[r2SCAN with HSE06 band edges + a polaron self-interaction correction] HfZrO4 (space group P-1), K_Hf, atomically ordered alloy, growth limit most favourable to defect formation, potassium and hafnium chemical potentials of -2.19 and -9.21 eV, respectively, measured from the elements (remark: not checked against measurements): charge-state -2 formation energy (EF at the VB maximum) = 8.54 eV
[r2SCAN with HSE06 band edges] rhombohedral BaTiO3 (space group R3m), Ru_Ba, optimal growth conditions for doping, Ru at 0 eV and Ba at -5.1 eV on a chemical-potential scale where the pure elements are 0 (remark: not checked against measurements): charge-state +4 formation energy (EF at the VB maximum) = -4.81 eV, charge-state +3 formation energy (EF at the VB maximum) = -2.94 eV, charge-state +2 formation energy (EF at the VB maximum) = -1.65 eV, charge-state +1 formation energy (EF at the VB maximum) = 0.38 eV, charge-state 0 formation energy (EF at the VB maximum) = 2.94 eV, charge-state -2 formation energy (EF at the VB maximum) = 9.76 eV